Relaxed structures from a DFT study of the reaction O-H* + Si2Cl6 → O-Si(SiCl3)Cl2* + HCl (first ligand exchange; SiCl3 = trichlorosilyl) on hydroxylated hexagonal La2O3(0001), with 10.0 OH per nm²

They can include metastable forms and reference structures, such as a clean host or a free molecule. Learned potentials proposed many of the starting structures, and made any amorphous part.

A slab (Cl6H12La36O60Si2), relaxed in r2SCAN+rVV10 with the first 45 atoms held:
116
Lattice="11.7859 0 0 -5.893 10.2069 0 0 0 30" pbc="T T F"
O 1.963 1.134 6
O 5.891 1.134 6
O 9.82 1.134 6
O -0.001 4.536 6
O 3.927 4.536 6
O 7.856 4.536 6
O -1.966 7.938 6
O 1.963 7.938 6
O 5.891 7.938 6
La -0.001 2.267 6.603
La 3.928 2.267 6.603
La 7.856 2.267 6.603
La -1.965 5.67 6.603
La 1.963 5.67 6.603
La 5.892 5.67 6.603
La -3.93 9.072 6.603
La -0.001 9.072 6.603
La 3.928 9.072 6.603
O 3.926 0 8.106
O 7.855 0 8.106
O 11.784 0 8.106
O 1.962 3.402 8.106
O 5.891 3.402 8.106
O 9.82 3.402 8.106
O -0.002 6.805 8.106
O 3.926 6.805 8.106
O 7.855 6.805 8.106
La 1.96 1.131 9.585
La 5.888 1.131 9.585
La 9.817 1.131 9.585
La -0.005 4.533 9.585
La 3.924 4.533 9.585
La 7.853 4.533 9.585
La -1.969 7.936 9.585
La 1.96 7.936 9.585
La 5.888 7.936 9.585
O -0.004 2.265 10.241
O 3.924 2.265 10.241
O 7.853 2.265 10.241
O -1.968 5.668 10.241
O 1.96 5.668 10.241
O 5.889 5.668 10.241
O -3.933 9.07 10.241
O -0.004 9.07 10.241
O 3.924 9.07 10.241
O 5.882 7.937 11.94
O 5.88 1.038 12.002
O 1.904 1.177 12.018
O 9.868 1.189 12.027
O 3.978 4.558 12.104
O 7.769 4.553 12.082
O -1.898 7.882 12.166
O 1.94 7.91 12.151
O 0.009 4.562 12.288
La 3.912 2.214 12.683
La 7.846 2.213 12.709
La -2.063 5.609 12.735
La 5.885 5.788 12.732
La -3.987 9.1 12.692
La 0.014 9.079 12.696
La 4.006 9.132 12.734
La -0.014 2.225 12.8
La 2.058 5.642 12.767
O -5.736 9.946 14.137
O -4.061 7.127 14.247
O 5.822 2.643 14.262
O 2.457 3.215 14.321
O 9.236 3.293 14.303
O 4.076 7.304 14.281
O 3.592 0.082 14.406
O 8.196 0.21 14.464
H 5.885 3.524 14.704
O -1.615 5.928 15.114
O 0.072 8.683 15.088
O 5.851 5.135 15.192
O 1.776 5.861 15.175
O -0.11 2.367 15.344
La 1.898 1.297 15.693
La -2.177 8.095 15.674
La 8.091 4.745 15.792
La 5.908 7.775 15.752
La 2.241 8.061 15.846
La 9.622 1.45 15.933
La 3.699 4.548 15.903
La 5.882 0.737 15.957
La 0.018 4.594 16.048
O 7.462 2.525 16.621
O 4.048 2.163 16.722
O 4.378 9.44 16.694
O -4.177 9.404 16.815
O 4.017 6.6 17.135
O 7.912 6.698 17.203
O -1.883 3.766 17.329
O 1.803 3.676 17.402
O 1.683 9.94 17.51
H 7.333 2.501 17.583
O 0.358 7.063 17.613
O -1.154 9.216 17.553
H 4.215 9.28 17.637
H 4.139 2.139 17.685
H -0.195 7.912 17.704
H -4.021 9.081 17.707
H 3.91 6.852 18.06
H 9.666 3.58 18.242
H -3.796 6.703 18.161
H 1.969 3.483 18.328
H -1.492 9.55 18.39
H 0.615 6.851 18.523
Si 1.763 10.134 19.088
Cl 6.002 1.707 19.159
Cl 9.105 1.377 19.598
Cl 3.253 8.471 19.561
Si 0.427 9.203 20.813
Cl -1.603 9.593 20.846
Cl 0.462 7.128 20.897
Cl 1.201 9.904 22.563

A slab (Cl6H12La36O60Si2), relaxed in r2SCAN+rVV10 with the first 45 atoms held:
116
Lattice="11.7859 0 0 -5.893 10.2069 0 0 0 30" pbc="T T F"
O 1.963 1.134 6
O 5.891 1.134 6
O 9.82 1.134 6
O -0.001 4.536 6
O 3.927 4.536 6
O 7.856 4.536 6
O -1.966 7.938 6
O 1.963 7.938 6
O 5.891 7.938 6
La -0.001 2.267 6.603
La 3.928 2.267 6.603
La 7.856 2.267 6.603
La -1.965 5.67 6.603
La 1.963 5.67 6.603
La 5.892 5.67 6.603
La -3.93 9.072 6.603
La -0.001 9.072 6.603
La 3.928 9.072 6.603
O 3.926 0 8.106
O 7.855 0 8.106
O 11.784 0 8.106
O 1.962 3.402 8.106
O 5.891 3.402 8.106
O 9.82 3.402 8.106
O -0.002 6.805 8.106
O 3.926 6.805 8.106
O 7.855 6.805 8.106
La 1.96 1.131 9.585
La 5.888 1.131 9.585
La 9.817 1.131 9.585
La -0.005 4.533 9.585
La 3.924 4.533 9.585
La 7.853 4.533 9.585
La -1.969 7.936 9.585
La 1.96 7.936 9.585
La 5.888 7.936 9.585
O -0.004 2.265 10.241
O 3.924 2.265 10.241
O 7.853 2.265 10.241
O -1.968 5.668 10.241
O 1.96 5.668 10.241
O 5.889 5.668 10.241
O -3.933 9.07 10.241
O -0.004 9.07 10.241
O 3.924 9.07 10.241
O 5.891 7.918 11.932
O 5.901 1.048 12.012
O 1.905 1.179 12.016
O 9.867 1.178 12.023
O 3.993 4.563 12.087
O 7.799 4.555 12.098
O -1.929 7.903 12.147
O 1.892 7.901 12.154
O -0.005 4.558 12.324
La 3.914 2.22 12.692
La 7.873 2.224 12.696
La 2.056 5.638 12.743
La 5.892 5.778 12.725
La -4.015 9.12 12.72
La -0.022 9.087 12.691
La 3.991 9.107 12.707
La 0.003 2.201 12.823
La -2.058 5.638 12.754
O 5.831 9.888 14.078
O 5.9 2.714 14.218
O 4.027 7.168 14.237
O 2.485 3.279 14.313
O 9.339 3.252 14.325
O -4.046 7.241 14.28
O 3.624 0.213 14.394
O 8.185 0.135 14.474
H 5.905 3.579 14.697
O 1.641 5.941 15.143
O -0.029 8.695 15.106
O 5.933 5.18 15.202
O -1.701 5.894 15.157
O 0.061 2.281 15.359
La 5.871 7.788 15.731
La 2.179 8.1 15.739
La 9.791 1.377 15.841
La 3.701 4.732 15.797
La -2.207 8.089 15.788
La 5.875 0.794 15.882
La 2.172 1.41 15.904
La 8.111 4.666 15.864
La 0.005 4.531 15.952
O 7.619 2.345 16.655
O 4.327 2.552 16.668
O 4.158 9.371 16.743
O -4.486 9.475 16.739
O 3.953 6.643 17.146
O 7.883 6.704 17.203
O -1.799 3.692 17.349
O 1.844 3.688 17.329
O -1.845 10.011 17.266
H 7.516 2.332 17.619
H 4.42 2.434 17.624
O -0.311 7.148 17.648
H -4.075 9.324 17.597
H 0.136 8.028 17.729
H 4.107 9.204 17.693
O 1.182 9.482 17.66
H 3.797 6.919 18.058
H 7.859 6.768 18.162
H -1.632 10.16 18.194
H -1.995 3.464 18.262
H 2.044 3.698 18.269
H -0.411 6.857 18.566
Cl 5.997 1.62 19.215
Si 1.53 9.869 19.173
Cl 9.036 1.025 19.41
Cl 2.918 8.175 19.695
Cl -1.909 9.58 20.68
Si 0.092 9.112 20.892
Cl 0.017 7.038 21.002
Cl 0.733 9.817 22.689

A slab (Cl6H12La36O60Si2), relaxed in r2SCAN+rVV10 with the first 45 atoms held:
116
Lattice="11.7859 0 0 -5.893 10.2069 0 0 0 30" pbc="T T F"
O 1.963 1.134 6
O 5.891 1.134 6
O 9.82 1.134 6
O -0.001 4.536 6
O 3.927 4.536 6
O 7.856 4.536 6
O -1.966 7.938 6
O 1.963 7.938 6
O 5.891 7.938 6
La -0.001 2.267 6.603
La 3.928 2.267 6.603
La 7.856 2.267 6.603
La -1.965 5.67 6.603
La 1.963 5.67 6.603
La 5.892 5.67 6.603
La -3.93 9.072 6.603
La -0.001 9.072 6.603
La 3.928 9.072 6.603
O 3.926 0 8.106
O 7.855 0 8.106
O 11.784 0 8.106
O 1.962 3.402 8.106
O 5.891 3.402 8.106
O 9.82 3.402 8.106
O -0.002 6.805 8.106
O 3.926 6.805 8.106
O 7.855 6.805 8.106
La 1.96 1.131 9.585
La 5.888 1.131 9.585
La 9.817 1.131 9.585
La -0.005 4.533 9.585
La 3.924 4.533 9.585
La 7.853 4.533 9.585
La -1.969 7.936 9.585
La 1.96 7.936 9.585
La 5.888 7.936 9.585
O -0.004 2.265 10.241
O 3.924 2.265 10.241
O 7.853 2.265 10.241
O -1.968 5.668 10.241
O 1.96 5.668 10.241
O 5.889 5.668 10.241
O -3.933 9.07 10.241
O -0.004 9.07 10.241
O 3.924 9.07 10.241
O 5.892 7.933 11.948
O 5.88 1.032 12.039
O 1.886 1.162 12.043
O 9.884 1.165 12.036
O 3.967 4.568 12.08
O 7.794 4.58 12.075
O -1.92 7.901 12.141
O 1.924 7.905 12.114
O 0.018 4.563 12.268
La 3.893 2.227 12.659
La 7.875 2.236 12.669
La -2.044 5.622 12.73
La 5.871 5.777 12.724
La -3.998 9.093 12.74
La 0.008 9.056 12.671
La -0.016 2.242 12.816
La 2.066 5.665 12.781
La 3.981 9.089 12.762
O 5.852 2.849 14.125
O 4.079 7.147 14.215
O 5.898 9.847 14.18
O 2.509 3.223 14.327
O 9.296 3.271 14.281
O -4.014 7.214 14.332
O 8.078 0.327 14.432
O 3.66 0.192 14.458
H 5.912 3.702 14.637
O -1.642 5.887 15.089
O 0.028 8.707 15.09
O 5.918 5.191 15.223
O 1.734 5.873 15.198
O -0.019 2.334 15.357
La 5.917 0.856 15.591
La 5.852 7.806 15.724
La 2.024 1.378 15.807
La 9.698 1.431 15.844
La 3.733 4.62 15.834
La 8.11 4.72 15.801
La -2.098 8 15.841
La 0.006 4.619 16.147
La 1.986 7.953 16.159
O 7.504 2.447 16.568
O 4.26 2.288 16.713
O 4.102 9.369 16.724
O -4.227 9.407 16.816
O 4.024 6.555 17.185
O 1.87 3.572 17.347
O -1.893 3.665 17.339
O -3.833 6.673 17.257
O -0.019 6.886 17.305
H 7.322 2.442 17.522
H 4.486 2.307 17.654
H -4.128 9.018 17.691
H 4.071 9.258 17.685
O 1.073 9.927 17.663
O -1.483 9.583 17.792
H -0.488 9.586 17.897
H 3.954 6.775 18.12
H 9.616 3.454 18.236
H -3.779 6.578 18.212
H 2.111 3.506 18.275
H -0.056 6.994 18.263
H -1.838 10.061 18.552
Si 7.383 0.016 19.183
Cl 9.2 1.059 19.44
Cl 6.245 2.04 19.379
Cl 2.65 8.22 19.433
Cl -0.337 7.406 20.771
Si 0.134 9.408 20.947
Cl 4.154 0.079 21.086
Cl 1.093 9.707 22.717

A slab (Cl6H12La36O60Si2), relaxed in r2SCAN+rVV10 with the first 45 atoms held:
116
Lattice="11.7859 0 0 -5.893 10.2069 0 0 0 30" pbc="T T F"
O 1.963 1.134 6
O 5.892 1.134 6
O 9.82 1.134 6
O -0.001 4.536 6
O 3.927 4.536 6
O 7.856 4.536 6
O -1.966 7.938 6
O 1.963 7.938 6
O 5.892 7.938 6
La -0.001 2.267 6.603
La 3.928 2.267 6.603
La 7.856 2.267 6.603
La -1.965 5.67 6.603
La 1.963 5.67 6.603
La 5.892 5.67 6.603
La -3.93 9.072 6.603
La -0.001 9.072 6.603
La 3.928 9.072 6.603
O 3.926 0 8.106
O 7.855 0 8.106
O 11.784 0 8.106
O 1.962 3.402 8.106
O 5.891 3.402 8.106
O 9.82 3.402 8.106
O -0.002 6.805 8.106
O 3.926 6.805 8.106
O 7.855 6.805 8.106
La 1.96 1.131 9.585
La 5.888 1.131 9.585
La 9.817 1.131 9.585
La -0.005 4.533 9.585
La 3.924 4.533 9.585
La 7.853 4.533 9.585
La -1.969 7.936 9.585
La 1.96 7.936 9.585
La 5.888 7.936 9.585
O -0.004 2.265 10.241
O 3.924 2.265 10.241
O 7.853 2.265 10.241
O -1.968 5.668 10.241
O 1.96 5.668 10.241
O 5.889 5.668 10.241
O -3.933 9.07 10.241
O -0.004 9.07 10.241
O 3.924 9.07 10.241
O 5.873 1.041 12.01
O 1.895 1.169 12.046
O 9.893 1.175 12.034
O 5.881 7.94 11.969
O 3.975 4.57 12.098
O 7.774 4.57 12.075
O -1.897 7.883 12.13
O 1.94 7.897 12.147
O -0.004 4.558 12.243
La 3.904 2.219 12.683
La 7.86 2.212 12.691
La -2.069 5.628 12.736
La 5.892 5.783 12.72
La -3.953 9.083 12.749
La 0.01 9.079 12.672
La 3.98 9.121 12.748
La -0.012 2.249 12.8
La 2.034 5.623 12.751
O 5.86 2.735 14.207
O 2.494 3.214 14.328
O 9.173 3.264 14.336
O -4.023 7.147 14.278
O 6.079 9.861 14.256
O 8.155 0.243 14.381
O 4.023 7.369 14.383
O 3.614 0.137 14.469
H 5.847 3.618 14.661
O 1.716 5.816 15.135
O -1.66 5.869 15.097
O 0.013 8.73 15.052
O 5.797 5.179 15.176
O -0.124 2.374 15.31
La 1.889 1.335 15.709
La 5.903 7.843 15.723
La 5.883 0.83 15.799
La 8.026 4.725 15.788
La 9.594 1.415 15.923
La 3.662 4.602 15.905
La -1.999 7.94 15.907
La 2.068 7.987 15.898
La -0.023 4.606 16.168
O 4.117 2.27 16.679
O 7.374 2.564 16.68
O 4.888 9.715 16.976
O -3.696 9.543 17.129
O 3.903 6.747 17.208
O 7.782 6.695 17.159
O 0.022 6.922 17.227
O 1.873 10.041 17.211
O 1.814 3.61 17.376
O -1.944 3.659 17.36
H 4.209 2.199 17.64
H 7.309 2.416 17.633
H -2.431 9.784 17.664
H 4.457 9.481 17.805
H -4.225 9.322 17.902
O -1.375 9.849 17.874
H -3.821 6.876 18.089
H 3.933 6.757 18.169
H -0.057 7.066 18.177
H 1.707 10.121 18.156
H 2.014 3.339 18.277
H 9.615 3.654 18.294
Cl 5.877 1.612 19.371
Si -1.067 9.751 19.494
Cl -2.253 7.814 19.639
Cl 1.854 1.295 19.89
Cl 0.69 8.824 20.1
Si 3.372 0.506 21.085
Cl 4.102 2.036 22.215
Cl -3.408 9.433 22.397

A slab (Cl5H11La36O60Si2), relaxed in r2SCAN+rVV10 with the first 45 atoms held:
114
Lattice="11.7859 0 0 -5.893 10.2069 0 0 0 30" pbc="T T F"
O 1.963 1.134 6
O 5.891 1.134 6
O 9.82 1.134 6
O -0.001 4.536 6
O 3.927 4.536 6
O 7.856 4.536 6
O -1.966 7.938 6
O 1.963 7.938 6
O 5.891 7.938 6
La -0.001 2.267 6.603
La 3.928 2.267 6.603
La 7.856 2.267 6.603
La -1.965 5.67 6.603
La 1.963 5.67 6.603
La 5.892 5.67 6.603
La -3.93 9.072 6.603
La -0.001 9.072 6.603
La 3.928 9.072 6.603
O 3.926 0 8.106
O 7.855 0 8.106
O 11.784 0 8.106
O 1.962 3.402 8.106
O 5.891 3.402 8.106
O 9.82 3.402 8.106
O -0.002 6.805 8.106
O 3.926 6.805 8.106
O 7.855 6.805 8.106
La 1.96 1.131 9.585
La 5.888 1.131 9.585
La 9.817 1.131 9.585
La -0.005 4.533 9.585
La 3.924 4.533 9.585
La 7.853 4.533 9.585
La -1.969 7.936 9.585
La 1.96 7.936 9.585
La 5.888 7.936 9.585
O -0.004 2.265 10.241
O 3.924 2.265 10.241
O 7.853 2.265 10.241
O -1.968 5.668 10.241
O 1.96 5.668 10.241
O 5.889 5.668 10.241
O -3.933 9.07 10.241
O -0.004 9.07 10.241
O 3.924 9.07 10.241
O 5.874 1.036 12.025
O 1.889 1.157 12.042
O 9.894 1.174 12.044
O 5.884 7.943 11.97
O 3.968 4.578 12.1
O 7.779 4.575 12.071
O -1.901 7.879 12.117
O 1.948 7.905 12.135
O -0.006 4.564 12.251
La 3.895 2.224 12.665
La 7.858 2.221 12.68
La 5.89 5.783 12.723
La 0.008 9.062 12.669
La 3.986 9.114 12.75
La -0.005 2.259 12.797
La -2.072 5.634 12.75
La 2.034 5.634 12.763
La -3.947 9.07 12.751
O 5.845 2.799 14.169
O 2.436 3.203 14.285
O 9.17 3.264 14.333
O -4.012 7.128 14.284
O -5.686 9.848 14.281
O 3.661 0.144 14.43
O 8.121 0.271 14.407
O 4.028 7.354 14.362
H 5.859 3.674 14.639
O 0.041 8.663 15.04
O -1.649 5.856 15.124
O 5.816 5.2 15.181
O 1.736 5.817 15.158
O -0.147 2.344 15.327
La 5.858 0.814 15.673
La 1.887 1.304 15.674
La 5.921 7.825 15.744
La 8.034 4.722 15.796
La 9.579 1.435 15.912
La 3.679 4.564 15.88
La 2.126 7.977 15.938
La -1.97 7.936 15.963
La -0.002 4.595 16.174
O 4.14 2.255 16.633
O 7.337 2.532 16.678
O 4.386 9.463 16.827
O -3.904 9.477 17.006
O 3.94 6.6 17.199
O 7.837 6.659 17.215
O -1.956 3.646 17.35
O 0.037 6.902 17.275
O 1.563 10.009 17.343
O 1.814 3.512 17.354
H 4.063 2.142 17.592
H 7.425 2.427 17.635
H -2.305 9.991 17.629
H 4.16 9.279 17.747
O -1.331 9.885 17.753
H -4.12 9.134 17.881
H 3.881 6.709 18.153
H -3.83 6.76 18.165
H -0.025 6.982 18.233
H 2.042 3.267 18.256
H 9.617 3.563 18.284
Si 1.299 9.947 18.911
Si -0.971 9.846 19.501
Cl -2.094 8.028 19.679
Cl 2.363 8.317 19.68
Cl 3.731 1.398 19.778
Cl 8.112 1.421 19.765
Cl -0.429 9.79 21.602

A slab (Cl5H11La36O60Si2), relaxed in r2SCAN+rVV10 with the first 45 atoms held:
114
Lattice="11.7859 0 0 -5.893 10.2069 0 0 0 30" pbc="T T F"
O 1.963 1.134 6
O 5.892 1.134 6
O 9.82 1.134 6
O -0.001 4.536 6
O 3.927 4.536 6
O 7.856 4.536 6
O -1.966 7.938 6
O 1.963 7.938 6
O 5.892 7.938 6
La -0.001 2.267 6.603
La 3.928 2.267 6.603
La 7.856 2.267 6.603
La -1.965 5.67 6.603
La 1.963 5.67 6.603
La 5.892 5.67 6.603
La -3.93 9.072 6.603
La -0.001 9.072 6.603
La 3.928 9.072 6.603
O 3.926 0 8.106
O 7.855 0 8.106
O 11.784 0 8.106
O 1.962 3.402 8.106
O 5.891 3.402 8.106
O 9.82 3.402 8.106
O -0.002 6.805 8.106
O 3.926 6.805 8.106
O 7.855 6.805 8.106
La 1.96 1.131 9.585
La 5.888 1.131 9.585
La 9.817 1.131 9.585
La -0.005 4.533 9.585
La 3.924 4.533 9.585
La 7.853 4.533 9.585
La -1.969 7.936 9.585
La 1.96 7.936 9.585
La 5.888 7.936 9.585
O -0.004 2.265 10.241
O 3.924 2.265 10.241
O 7.853 2.265 10.241
O -1.968 5.668 10.241
O 1.96 5.668 10.241
O 5.889 5.668 10.241
O -3.933 9.07 10.241
O -0.004 9.07 10.241
O 3.924 9.07 10.241
O 5.874 1.037 12.024
O 1.888 1.158 12.042
O 9.893 1.174 12.042
O 5.885 7.941 11.969
O 3.969 4.577 12.098
O 7.78 4.576 12.071
O -1.902 7.88 12.117
O 1.947 7.904 12.135
O -0.006 4.564 12.25
La 3.895 2.224 12.665
La 7.858 2.221 12.679
La -2.07 5.634 12.749
La 5.889 5.782 12.723
La 0.008 9.062 12.668
La -0.006 2.257 12.798
La 2.034 5.634 12.762
La -3.949 9.073 12.751
La 3.988 9.114 12.751
O 5.848 2.799 14.167
O 2.439 3.207 14.286
O 9.174 3.262 14.33
O -4.012 7.138 14.29
O 6.085 9.85 14.272
O 3.658 0.151 14.432
O 8.122 0.267 14.405
O 4.029 7.345 14.358
H 5.86 3.673 14.639
O 0.037 8.666 15.038
O -1.652 5.855 15.123
O 5.819 5.2 15.183
O 1.732 5.82 15.156
O -0.141 2.345 15.328
La 5.857 0.815 15.673
La 1.894 1.313 15.679
La 5.919 7.825 15.743
La 8.035 4.72 15.797
La 9.584 1.434 15.907
La 3.679 4.573 15.878
La 2.122 7.981 15.934
La -1.975 7.938 15.961
La -0.003 4.598 16.174
O 4.145 2.263 16.633
O 7.343 2.528 16.675
O 4.381 9.462 16.825
O -3.909 9.478 17.001
O 3.936 6.604 17.199
O 7.835 6.658 17.216
O -1.955 3.645 17.349
O 0.033 6.904 17.274
O 1.558 10.006 17.343
O 1.817 3.515 17.353
H 4.068 2.151 17.592
H 7.432 2.423 17.632
H -2.31 9.991 17.628
H 4.155 9.277 17.745
O -1.335 9.887 17.752
H -4.126 9.132 17.874
H 3.875 6.715 18.153
H -3.83 6.757 18.165
H -0.029 6.987 18.232
H 2.045 3.276 18.256
H 9.619 3.56 18.284
Si 1.294 9.946 18.912
Si -0.976 9.849 19.5
Cl -2.101 8.031 19.677
Cl 2.357 8.316 19.682
Cl 3.724 1.401 19.774
Cl 8.108 1.421 19.763
Cl -0.437 9.796 21.602

A slab (Cl5H11La36O60Si2), relaxed in r2SCAN+rVV10 with the first 45 atoms held:
114
Lattice="11.7859 0 0 -5.893 10.2069 0 0 0 30" pbc="T T F"
O 1.963 1.134 6
O 5.891 1.134 6
O 9.82 1.134 6
O -0.001 4.536 6
O 3.927 4.536 6
O 7.856 4.536 6
O -1.966 7.938 6
O 1.963 7.938 6
O 5.891 7.938 6
La -0.001 2.267 6.603
La 3.928 2.267 6.603
La 7.856 2.267 6.603
La -1.965 5.67 6.603
La 1.963 5.67 6.603
La 5.892 5.67 6.603
La -3.93 9.072 6.603
La -0.001 9.072 6.603
La 3.928 9.072 6.603
O 3.926 0 8.106
O 7.855 0 8.106
O 11.784 0 8.106
O 1.962 3.402 8.106
O 5.891 3.402 8.106
O 9.82 3.402 8.106
O -0.002 6.805 8.106
O 3.926 6.805 8.106
O 7.855 6.805 8.106
La 1.96 1.131 9.585
La 5.888 1.131 9.585
La 9.817 1.131 9.585
La -0.005 4.533 9.585
La 3.924 4.533 9.585
La 7.853 4.533 9.585
La -1.969 7.936 9.585
La 1.96 7.936 9.585
La 5.888 7.936 9.585
O -0.004 2.265 10.241
O 3.924 2.265 10.241
O 7.853 2.265 10.241
O -1.968 5.668 10.241
O 1.96 5.668 10.241
O 5.889 5.668 10.241
O -3.933 9.07 10.241
O -0.004 9.07 10.241
O 3.924 9.07 10.241
O 5.895 1.05 12.02
O 1.893 1.172 12.036
O 9.881 1.167 12.042
O 5.887 7.923 11.956
O 3.987 4.573 12.088
O 7.8 4.569 12.099
O -1.932 7.903 12.129
O 1.907 7.898 12.122
O -0.003 4.552 12.263
La 3.908 2.223 12.683
La 7.875 2.221 12.683
La -2.043 5.64 12.739
La 2.046 5.643 12.741
La 5.889 5.775 12.717
La -4 9.108 12.744
La -0.01 9.076 12.663
La 3.972 9.093 12.75
La 0 2.226 12.832
O 5.9 2.792 14.191
O 5.837 9.861 14.153
O 2.52 3.248 14.323
O 9.297 3.221 14.324
O 4.008 7.181 14.302
O -4.015 7.254 14.323
O 3.651 0.237 14.416
O 8.136 0.208 14.474
H 5.9 3.657 14.675
O -0.012 8.709 15.032
O -1.685 5.856 15.114
O 1.662 5.888 15.115
O 5.921 5.213 15.208
O 0.043 2.322 15.385
La 5.878 0.822 15.746
La 5.877 7.815 15.719
La 9.77 1.379 15.812
La 3.707 4.72 15.785
La 8.101 4.674 15.817
La 2.133 1.405 15.88
La -2.089 8.022 15.873
La 2.026 8.007 15.931
La 0.008 4.62 16.129
O 7.541 2.387 16.696
O 4.355 2.53 16.675
O 4.101 9.342 16.761
O -4.468 9.477 16.819
O 7.918 6.668 17.231
O 3.883 6.599 17.271
O -0.018 6.916 17.282
O -1.74 10.017 17.322
O 1.894 3.627 17.374
O -1.88 3.659 17.365
H 4.275 2.318 17.611
H -3.986 9.345 17.642
H 7.648 2.386 17.652
H 4.26 9.185 17.697
O 1.257 9.832 17.679
H 3.812 6.719 18.221
H 7.893 6.694 18.192
H 0.018 7.078 18.229
H -1.384 9.849 18.199
H -2.037 3.53 18.303
H 2.149 3.646 18.3
Si 1.729 9.957 19.16
Cl 9.272 1.015 19.421
Cl 5.496 2.51 19.962
Cl 2.301 8.145 19.995
Si 6.079 0.659 20.655
Cl -1.487 9.688 20.8
Cl 6.852 0.901 22.523
